DFT results

At the PBEsol on HSE06 geometries level, a C dangling bond (backed by three Si) with added NH2 (charge +1; spin moment 1 μB; 0.6 Å into the amorphous SiO2 from the interface at the C face (000-1) of 4H-SiC; nearest its centre are N at 0.1 Å, H at 1.0 Å and H at 1.1 Å) in a stack of SiO2/4H-SiC structure with polar interfaces (remark: atoms' shifts narrowly missed their lab check; one small model of the interface) shows a defect-induced initial-state O 1s core-level shift for one atom 2.8 Å from the defect center of 0.76 eV, a defect-induced initial-state C 1s core-level shift for one atom 3.1 Å from the defect center of 0.78 eV, a defect-induced initial-state O 1s core-level shift for one atom 3.1 Å from the defect center of 0.53 eV, a defect-induced initial-state Si 2p core-level shift for one atom 3.2 Å from the defect center of 0.50 eV, a defect-induced initial-state O 1s core-level shift for one atom 3.2 Å from the defect center of 0.59 eV and a defect-induced initial-state C 1s core-level shift for one atom 3.3 Å from the defect center of 0.57 eV.
At the PBEsol on HSE06 geometries level, N on O's site with added H (charge +4; spin moment 2 μB; 0.4 Å into the amorphous InGa3Zn2O8 from the interface; nearest its centre are O at 1.3 Å, Al at 1.9 Å and O at 1.9 Å) in a stack of amorphous Al2O3 on amorphous InGa3Zn2O8 (remark: atoms' shifts narrowly missed their lab check; one small model of the interface; includes a wider rearrangement of the stack; an unsure alignment) shows a defect-induced initial-state O 1s core-level shift for one atom 2.9 Å from the defect center of 1.11 eV, a defect-induced initial-state O 1s core-level shift for one atom 3.1 Å from the defect center of 0.61 eV, a defect-induced initial-state Zn 2p core-level shift for one atom 3.2 Å from the defect center of 0.77 eV, a defect-induced initial-state O 1s core-level shift for one atom 3.3 Å from the defect center of 0.70 eV, a defect-induced initial-state O 1s core-level shift for one atom 3.6 Å from the defect center of 0.67 eV and a defect-induced initial-state Ga 2p core-level shift for one atom 3.6 Å from the defect center of 0.34 eV.
At the PBEsol on HSE06+D3(BJ) geometries level, an O vacancy (charge 0; 5.1 Å into the amorphous HfO2 from the interface; nearest its centre are Hf at 2.0 Å, Hf at 2.1 Å and Hf at 2.2 Å) in a stack of a-HfO2/1L-MoS2 heterostructure (remark: atoms' shifts narrowly missed their lab check; one small model of the interface) shows a defect-induced initial-state O 1s core-level shift for one atom 3.4 Å from the defect center of 0.02 eV, a defect-induced initial-state O 1s core-level shift for one atom 3.6 Å from the defect center of -0.02 eV, a defect-induced initial-state O 1s core-level shift for one atom 3.7 Å from the defect center of -0.01 eV and a defect-induced initial-state Hf 4f core-level shift for one atom 3.7 Å from the defect center of 0.03 eV.
At the PBEsol on HSE06+D3(BJ) geometries level, an O dangling bond (backed by one Hf) (charge -1; 2.0 Å into the amorphous HfO2 from the interface; nearest its centre are O at 0.0 Å, Hf at 1.9 Å and Hf at 2.1 Å) in a stack of a-HfO2/1L-WS2 heterostructure (remark: atoms' shifts narrowly missed their lab check; one small model of the interface) shows a defect-induced initial-state O 1s core-level shift for one atom 2.9 Å from the defect center of -0.19 eV, a defect-induced initial-state O 1s core-level shift for one atom 3.0 Å from the defect center of -0.14 eV, a defect-induced O 1s core-level binding energy shift (initial-state approximation, single atom at 3.4 Å from the defect centre, lower-valued of 2 groups there) of -0.24 eV, an initial-state O 1s BE shift due to the defect for the atom with the higher of 2 distinct values 3.4 Å from its center of -0.16 eV, a defect-induced initial-state Hf 4f core-level shift for one atom 3.4 Å from the defect center of -0.33 eV and a defect-induced Hf 4f core-level binding energy shift (initial-state approximation, single atom at 3.6 Å from the defect centre, lower-valued of 2 groups there) of -0.45 eV.
At the PBEsol on HSE06 geometries level, an O vacancy with added H (charge +1; at the interface; nearest its centre are H at 0.0 Å, Si at 1.5 Å and Hf at 2.3 Å) in a stack of amorphous HfO2 film on amorphous SiO2 (remark: atoms' shifts narrowly missed their lab check; one small model of the interface) shows a defect-induced initial-state O 1s core-level shift for one atom 2.7 Å from the defect center of 0.37 eV, a defect-induced initial-state O 1s core-level shift for one atom 3.0 Å from the defect center of 0.37 eV, a defect-induced initial-state Si 2p core-level shift for one atom 3.1 Å from the defect center of 0.45 eV, a defect-induced initial-state O 1s core-level shift for one atom 3.2 Å from the defect center of 0.20 eV, a defect-induced O 1s core-level binding energy shift (initial-state approximation, single atom at 3.3 Å from the defect centre, lower-valued of 2 groups there) of 0.17 eV and an initial-state O 1s BE shift due to the defect for the atom with the higher of 2 distinct values 3.3 Å from its center of 0.29 eV.
At the PBEsol on HSE06 geometries level, interstitial H (charge +1; 4.1 Å into the amorphous ZrO2 from the interface; nearest its centre are H at 0.0 Å, O at 1.0 Å and O at 2.3 Å) in a stack of amorphous ZrO2 film on amorphous Al2O3 (remark: atoms' shifts narrowly missed their lab check; one small model of the interface) shows a defect-induced initial-state O 1s core-level shift for one atom 1.0 Å from the defect center of 1.37 eV, a defect-induced initial-state O 1s core-level shift for one atom 2.3 Å from the defect center of 0.12 eV, a defect-induced O 1s core-level binding energy shift (initial-state approximation, single atom at 2.5 Å from the defect centre, lower-valued of 2 groups there) of 0.02 eV, an initial-state O 1s BE shift due to the defect for the atom with the higher of 2 distinct values 2.5 Å from its center of 0.14 eV, a defect-induced initial-state O 1s core-level shift for one atom 2.7 Å from the defect center of 0.06 eV and a defect-induced Zr 3d core-level binding energy shift (initial-state approximation, single atom at 2.7 Å from the defect centre, lower-valued of 2 groups there) of 0.18 eV.
At the PBEsol on HSE06 geometries level, Zn on Al's site (charge -1; 0.2 Å into the amorphous InGaZn4O7 from the interface; nearest its centre are Zn at 0.0 Å, O at 1.9 Å and O at 1.9 Å) in a stack of amorphous Al2O3 on amorphous InGaZn4O7 (remark: atoms' shifts narrowly missed their lab check; one small model of the interface) shows a defect-induced O 1s core-level binding energy shift (initial-state approximation, single atom at 1.9 Å from the defect centre, lower-valued of 2 groups there) of -0.61 eV, an initial-state O 1s BE shift due to the defect for the atom with the higher of 2 distinct values 1.9 Å from its center of -0.32 eV, a defect-induced initial-state O 1s core-level shift for one atom 2.1 Å from the defect center of -0.43 eV, a defect-induced initial-state O 1s core-level shift for one atom 2.2 Å from the defect center of -0.42 eV, a defect-induced initial-state O 1s core-level shift for one atom 2.4 Å from the defect center of -0.70 eV and a defect-induced Al 2p core-level binding energy shift (initial-state approximation, single atom at 2.9 Å from the defect centre, lower-valued of 2 groups there) of -0.60 eV.
According to PBEsol on HSE06 geometries, an O vacancy (charge +2; 2.8 Å into the amorphous HfSiO4 from the interface; nearest its centre are O at 1.9 Å, Hf at 2.2 Å and O at 2.7 Å) in a stack of HfSiO4 film on the Si(001) substrate (remark: atoms' shifts narrowly missed their lab check; one small model of the interface) has a defect-induced initial-state O 1s core-level shift for one atom 1.9 Å from the defect center of 1.73 eV, a defect-induced initial-state Hf 4f core-level shift for one atom 2.2 Å from the defect center of 1.27 eV, a defect-induced initial-state O 1s core-level shift for one atom 2.7 Å from the defect center of 0.79 eV, a defect-induced initial-state Hf 4f core-level shift for one atom 2.8 Å from the defect center of 0.84 eV, a defect-induced initial-state O 1s core-level shift for one atom 2.8 Å from the defect center of 0.54 eV and a defect-induced initial-state O 1s core-level shift for one atom 2.9 Å from the defect center of 1.23 eV.
At the PBEsol on HSE06+D3(BJ) geometries level, an O vacancy with added H (charge +3; 0.9 Å into the amorphous HfO2 from the interface; nearest its centre are H at 0.0 Å, O at 1.0 Å and Se at 2.6 Å) in a stack of a-HfO2/1L-WSe2 heterostructure (remark: atoms' shifts narrowly missed their lab check; one small model of the interface; includes a wider rearrangement of the stack; an unsure alignment; atoms move off their sites; the passivant doesn't stay bonded at the defect) shows a defect-induced initial-state O 1s core-level shift for one atom 1.0 Å from the defect center of 1.90 eV, a defect-induced initial-state Se 3d core-level shift for one atom 2.6 Å from the defect center of 0.42 eV, a defect-induced Hf 4f core-level binding energy shift (initial-state approximation, single atom at 2.8 Å from the defect centre, lower-valued of 2 groups there) of 0.66 eV, an initial-state Hf 4f BE shift due to the defect for the atom with the higher of 2 distinct values 2.8 Å from its center of 0.86 eV, a defect-induced initial-state O 1s core-level shift for one atom 2.8 Å from the defect center of 0.41 eV and a defect-induced O 1s core-level binding energy shift (initial-state approximation, single atom at 3.5 Å from the defect centre, lower-valued of 2 groups there) of 0.12 eV.
At the PBEsol on HSE06 geometries level, an O vacancy with 2 Al in place of Zr and Hf beside it (charge -2; 0.8 Å into the orthorhombic Hf0.5Zr0.5O2 from the interface; nearest its centre are Al at 1.9 Å, O at 1.9 Å and Al at 2.2 Å) in a stack of orthorhombic Hf0.5Zr0.5O2(100) slab supported on non-crystalline SiO2 (remark: atoms' shifts narrowly missed their lab check; one small model of the interface; the alloy is an ordered stand-in; includes a wider rearrangement of the stack; atoms move off their sites) shows a defect-induced O 1s core-level binding energy shift (initial-state approximation, single atom at 3.7 Å from the defect centre, lower-valued of 2 groups there) of -0.45 eV, an initial-state contribution to the defect-induced O 1s binding-energy shift ΔE_B, averaged over 2 atoms 3.7 Å from the defect center (algebraically higher of 2 distinct shifts at that distance) of -0.20 eV, a defect-induced initial-state Si 2p core-level shift for one atom 3.8 Å from the defect center of -0.37 eV, a defect-induced initial-state Zr 3d core-level shift for one atom 4.0 Å from the defect center of -1.36 eV, a defect-induced initial-state Hf 4f core-level shift for one atom 4.0 Å from the defect center of -0.18 eV and a defect-induced initial-state Hf 4f core-level shift for one atom 4.7 Å from the defect center of -0.35 eV.
According to PBEsol on HSE06 geometries, a regular Si-Si bond with added 2 H (charge +2; 0.6 Å into the Si from the interface; nearest its centre are H at 0.7 Å, Si at 1.3 Å and O at 2.2 Å) in a stack of Si4O5N2 film on the Si(001) substrate (remark: atoms' shifts narrowly missed their lab check; one small model of the interface) has a defect-induced initial-state O 1s core-level shift for one atom 3.4 Å from the defect center of 0.90 eV, a defect-induced initial-state N 1s core-level shift for one atom 3.5 Å from the defect center of 1.04 eV, a defect-induced initial-state Si 2p core-level shift for one atom 3.8 Å from the defect center of 0.71 eV, a defect-induced initial-state Si 2p core-level shift for one atom 4.2 Å from the defect center of 0.73 eV, a defect-induced initial-state Si 2p core-level shift for one atom 4.9 Å from the defect center of 1.20 eV and a defect-induced initial-state O 1s core-level shift for one atom 5.1 Å from the defect center of 0.97 eV.
At the PBEsol on HSE06 geometries level, an O vacancy with added 2 H (charge +2; 1.3 Å into the amorphous In3GaZn2O8 from the interface; nearest its centre are In at 0.5 Å, O at 1.8 Å and O at 1.9 Å) in a stack of amorphous HfO2 on amorphous In3GaZn2O8 (remark: atoms' shifts narrowly missed their lab check; one small model of the interface) shows a defect-induced initial-state O 1s core-level shift for one atom 6.4 Å from the defect center of 0.29 eV.
According to PBEsol on HSE06 geometries, an O vacancy with added N (charge +1; 1.6 Å into the amorphous SiO2 from the interface; nearest its centre are N at 0.0 Å, O at 1.5 Å and Si at 1.7 Å) in a stack of a-SiO2 on a-InGaZnO4 (model 2) (remark: atoms' shifts narrowly missed their lab check; one small model of the interface) has a defect-induced initial-state O 1s core-level shift for one atom 1.5 Å from the defect center of 3.12 eV, a defect-induced initial-state Si 2p core-level shift for one atom 1.7 Å from the defect center of 1.18 eV, a defect-induced initial-state In 3d core-level shift for one atom 2.1 Å from the defect center of 0.37 eV, a defect-induced initial-state Si 2p core-level shift for one atom 2.5 Å from the defect center of 0.95 eV, a defect-induced initial-state O 1s core-level shift for one atom 2.6 Å from the defect center of 1.19 eV and a defect-induced O 1s core-level binding energy shift (initial-state approximation, single atom at 2.7 Å from the defect centre, lower-valued of 2 groups there) of 0.44 eV.
At the PBEsol on HSE06 geometries level, interstitial H (charge -1; 4.5 Å into the amorphous SiO2 from the interface; nearest its centre are H at 0.0 Å, Si at 1.5 Å and O at 2.3 Å) in a stack of amorphous Al2O3 film on amorphous SiO2 (remark: atoms' shifts narrowly missed their lab check; one small model of the interface) shows a defect-induced O 1s core-level binding energy shift (initial-state approximation, single atom at 3.6 Å from the defect centre, lower-valued of 2 groups there) of -1.05 eV, an initial-state contribution to the defect-induced O 1s binding-energy shift ΔE_B, averaged over 2 atoms 3.6 Å from the defect center (algebraically higher of 2 distinct shifts at that distance) of -0.73 eV and a defect-induced initial-state Si 2p core-level shift for one atom 3.8 Å from the defect center of -1.20 eV.
According to PBEsol on HSE06 geometries, a Si dangling bond (backed by three Si) (charge 0; spin moment 1 μB; 0.7 Å into the Si from the Si/SiO2 interface at the channel's lower face; nearest its centre are Si at 0.0 Å, Si at 2.3 Å and Si at 2.3 Å) in a stack of ZrO2 on Si(001) with an interfacial SiO2 layer (remark: atoms' shifts narrowly missed their lab check; one small model of the interface) has a mean defect-induced chemical shift of the oxygen 1s binding energy (initial state, 2 atoms at 3.7 Å from the defect centre) of -0.03 eV, a defect-induced initial-state Si 2p core-level shift for one atom 3.7 Å from the defect center of -0.02 eV, a mean defect-induced chemical shift of the silicon 2p binding energy (initial state, 3 atoms at 3.8 Å from the defect centre) of -0.05 eV and a mean defect-induced chemical shift of the silicon 2p binding energy (initial state, 2 atoms at 4.0 Å from the defect centre) of -0.02 eV.
According to PBEsol on HSE06+D3(BJ) geometries, an O dangling bond (backed by two Al) (charge -1; 1.6 Å into the amorphous Al2O3 from the interface; nearest its centre are O at 0.0 Å, Al at 1.7 Å and Al at 1.7 Å) in a stack of a-Al2O3/1L-MoS2 heterostructure (remark: atoms' shifts narrowly missed their lab check; one small model of the interface) has a defect-induced initial-state O 1s core-level shift for one atom 3.1 Å from the defect center of -0.57 eV, a defect-induced initial-state S 2p core-level shift for one atom 3.1 Å from the defect center of -0.32 eV, a defect-induced initial-state O 1s core-level shift for one atom 3.2 Å from the defect center of -0.59 eV, a defect-induced initial-state O 1s core-level shift for one atom 3.7 Å from the defect center of -0.29 eV, a defect-induced Al 2p core-level binding energy shift (initial-state approximation, single atom at 3.8 Å from the defect centre, lower-valued of 2 groups there) of -0.48 eV and an initial-state Al 2p BE shift due to the defect for the atom with the higher of 2 distinct values 3.8 Å from its center of -0.32 eV.